First-principles data

crystal & system & theory & remark & computed mean energy of the second-lowest minority-spin impurity band in the gap (above the valence band edge) [eV] & computed bottom of the second-lowest minority-spin impurity band in the gap (above the valence band edge) [eV] & computed top of the second-lowest minority-spin impurity band in the gap (above the valence band edge) [eV] & filling of the second-lowest minority-spin impurity band in the gap [%] & share on C of the second-lowest minority-spin impurity band in the gap [%] & share on C's neighbors of the second-lowest minority-spin impurity band in the gap [%] \\
\hline
InAlP2 (space group P-4m2) with 12.5% of the In atoms replaced by C (1.4×10²¹ cm⁻³) & ordered alloy, periodic array of neutral dopants, at the undoped r2SCAN lattice, site symmetry m, no spin-orbit coupling & TASK on r2SCAN geometries & not checked against measurements; another form is close in energy, and other methods may prefer it; the valence band edge is ill-defined & 1.76 & 1.52 & 1.87 & 0.0 & 36 & 23 \\